DFT results

## Ta (elemental tantalum) in Im-3m, beryllium hopping between interstitial positions
DFT-r2SCAN results
remark: not checked against measurements
solution energy at the highest saddle (against bulk Be): 2.73 eV

## HfB2 (hafnium diboride) in P6/mmm, lithium hopping between interstitial positions
DFT-r2SCAN results
remark: not checked against measurements; may not be converged with the cell's size
solution energy at the highest saddle (against bulk Li): 7.51 eV

## Zr (zirconium) in P6_3/mmc, chromium hopping between interstitial positions
DFT-r2SCAN results
remark: not checked against measurements
solution energy at the highest saddle (against bulk Cr): 2.54 eV

## ZrB2 in P6/mmm, Sn migration by the interstitial mechanism
DFT-r2SCAN results
remark: not checked against measurements; may not be converged with the cell's size; a lower path may be missing
solution energy at the highest saddle (against bulk Sn): 15.59 eV

## TaN in P-62m, Re migration by the interstitial mechanism
DFT-r2SCAN results
remark: not checked against measurements; may not be converged with the cell's size
solution energy at the highest saddle (against bulk Re): 11.89 eV

## Ti in P63/mmc, Zn migration by the interstitial mechanism
DFT-r2SCAN results
remark: not checked against measurements
solution energy at the highest saddle (against bulk Zn): 2.42 eV
energy of the true interstitial above the lowest form, where it takes a host atom's site: 0.42 eV

## MoSi2 (moly disilicide) in I4/mmm, magnesium hopping between interstitial positions
PBEsol on r²SCAN geometries results
remark: not checked against measurements; may not be converged with the cell's size
solution energy at the highest saddle (against bulk Mg): 7.96 eV